corundum (Al$_2$O$_3$), pair made of N replacing O and N replacing O, charge +1, spin 1/2, about C1 symmetry by HSE06 -> combined contribution of all aluminum atoms to the net spin magnetisation 0.08 electrons, combined contribution of all nitrogen atoms to the net spin magnetisation 0.81 electrons, combined contribution of all oxygen atoms to the net spin magnetisation 0.11 electrons